DFT results

We ran DFT (PBEsol) on CdPd₂Sr₂ (Immm) and found that its phonon-limited resistivity along the most conductive direction at 300 K is 8.05 μΩ·cm, its maximum-to-minimum directional resistivity ratio is 1.76, its phonon contribution to the electrical resistivity at 77 K (Ziman formula) is 2.20 μΩ·cm, its phonon-limited TCR at 300 K is 0.344 % per K, its electron momentum relaxation time at 300 K (Drude model) is 21.5 fs and its PBEsol plasma energy is 4.62 eV.
We ran r2SCAN meta-GGA on Zn₂Sc₅Sb (I4/mcm) and found that its volume per atom is 21.2 A^3/atom.
When Ca3Ga2P4 (C2/c) (element: P, site: P2) is calculated with BSE on r2SCAN, the BSE core-exciton binding energy of the first P K-edge peak is 0.0 eV and the phosphorus K-edge XANES linear dichroic signal is 0.16 Mb.
When Ba2Hf7O16 (R-3) is calculated with r2SCAN meta-GGA, the formation enthalpy is -3.70 eV/atom.
When CuLa₃Cl₃ (I4₁32) is calculated with r2SCAN+rVV10, the ρ is 4.80 g/cm3, the formation energy with respect to competing phases is 69 meV per atom, the cohesive energy per atom is 4.62 eV/atom and the density of states at the Fermi level is 0.85 per eV per atom.
When W₃BaO₁₀ (P2₁/c) is calculated with r2SCANh, of the electrons alone, at long wavelengths, the birefringence is 0.164 and the refractive index is 1.967.
When ZnHg₂S₃ (Cmc2₁) is calculated with HSE06 hybrid DFT, the computed band-gap energy is 1.26 eV.
We ran r2SCAN+rVV10 on In₂Ba₃P₄ (C2/c) and found that its lattice contribution to the thermal conductivity at 300 K, maximized over direction (Boltzmann equation, r2SCAN functional) is 1.73 W/m·K.